DFT results

tetragonal LaIrRhSnP in P4/nmm, (100) face, 8.2 Å film by GGA-PBEsol -> density of states within about 0.2 eV of the Fermi level 0.635 states/eV per atom
Ca2Pd6Sb3 in P-62m, (10-10) surface, 19.7 Å film by GGA-PBEsol (remark: doubtful) -> density of states within about 0.2 eV of the Fermi level 0.388 states/eV per atom